Mg2SnHg2S5 (R3m), at 4 GPa | WC | mean density of states in a window of roughly ±0.2 eV centred on E_F: 0.134 states/eV per atom
GaAl7Sb2As6 (Pm) | DFT-r2SCAN | average volume per atom: 24 Å3/atom
HfTi5Sn4 (P4/m), +0.75% biaxial strain in the (001) plane | DFT-PBEsol | mean density of states in a window of roughly ±0.2 eV centred on E_F: 0.919 states/eV per atom | ΔE vs. the undeformed cell: 1.304 meV per atom | mean biaxial stress (tension positive): 1.651 GPa
VTe2 (Pnnm) | v2-sregTM (remark: not the ground state) | net magnetic moment μ: 0.0 μB per atom
LaPtAsO (P4/nmm) | MACE-MPA-0 (machine-learned potential) | minimum optical phonon frequency ω_min at the Γ point (imaginary modes negative): 57.72 cm^-1
V10CuAu (C2/m) | DFT-r2SCAN | mean density of states in a window of roughly ±0.4 eV centred on E_F: 1.018 states/eV per atom
HgCdSeTe (Pmn2_1) | SevenNet-l3i5 (machine-learned potential) | E_f: -0.4 eV per atom
VCl3, sheet | DFT-r2SCAN | lattice parameter a: 6.045 Å | mean NN distance: 2.385 Å | vertical height h between the lowest and highest atoms: 2.695 Å